First-principles data

Crystal; System; Theory; Remark; Result
SiOCH, modeled as methylated amorphous SiO2 with 2.8 Si-CH3 and 1.4 OH per nm²; "reaction BuNH2 → C4H10N* + H* (by N-H scission, opening one of the surface's Si-O bonds; BuNH2 = butylamine), surface cell area 1.45 nm²"; ωB97M-V//r²SCAN+rVV10; "not checked against measurements; one patch of a glass that a learned potential made; the slab may have a lower form"; energy change of reaction from isolated reactants to adsorbed products -0.51 eV
gas-phase dissociative ionization e⁻ + 1,3,5-C6H3F3 → C6H2F3⁺ (SMILES Fc1[c]c(F)cc(F)c1) + H + 2 e⁻; parent molecule: 1,3,5-trifluorobenzene; ωB97M-V//ωB97X-D3(BJ); -; thermochemical onset at 0 K 14.54 eV